Simulation summary

Compound & Symmetry & Case & Functional & Remark & Result & measured \\
\hline
MgPb & P4/mmm, #123 & - & SevenNet-0 (machine-learned potential) & doubtful: it relaxed to a cell whose proportions differ from the given one's by over 8% & lowest optical phonon frequency at Γ (imaginary shown as negative) 105.0 1/cm & - \\
ZrMoN2 & P-6m2, #187 & - & PET-OMAD-S (machine-learned potential) & - & shear modulus (VRH average) 118.4 GPa; Young's modulus E in the Hill approximation 310.8 GPa; elastic modulus C11 419.4 GPa; elastic modulus C12 195.4 GPa; elastic modulus C13 208.3 GPa; elastic modulus C33 428.7 GPa & - \\
cubic CsHgCl3 & - & under uniaxial strain of +1.5% in the [110] direction & DFT-PBE & - & crystallographic density Dx 4.613 g/cm³; ⟨dNN⟩ 2.920 Å; distance from mercury to the closest atom in its first coordination shell 2.690 Å; longest Hg bond length in the first coordination shell 2.713 Å; mean transverse normal strain -0.493 % & - \\
Mo2SeTe3 & Pm, #6 & -1% (001) biaxial strain & r2SCAN+D3(BJ) & - & electronic density of states near the Fermi level (within about 0.4 eV) 0.278 states/eV per atom; strain energy 2.236 meV atom⁻¹; avg. in-plane stress (+ = tension) -1.546 GPa & - \\
Al4C3 & R-3m, #166 & - & PBE+D3(BJ) & - & crystallographic density Dx 3.309 g/cm³; ⟨dNN⟩ 2.011 Å; length of lattice vector a 3.235 Å; unit-cell edge length c 23.91 Å; Al-site bond distance averaged over the first neighbor shell 2.171 Å & density = 2.99 g/cm³ (specific gravity), a = 3.33, c = 24.98 Å (D7_1 type) \\
BaPbSn2O6 & Amm2, #38 & +1% (001) biaxial strain & DFT (r2SCAN) & - & strain energy 2.699 meV atom⁻¹; avg. in-plane stress (+ = tension) 3.048 GPa & - \\
Cr2MnP3 & P-3m1, #164 & - & DFT-PBE & - & electronic density of states near the Fermi level (within about 0.4 eV) 0.665 states/eV per atom; degree of spin polarisation around EF 8.14 %; maximum atom-resolved spin moment 1.411 Bohr magnetons & - \\
InGe & I-4m2 & - & PBEsol+SOC & - & calculated E_gap 0.0 eV & - \\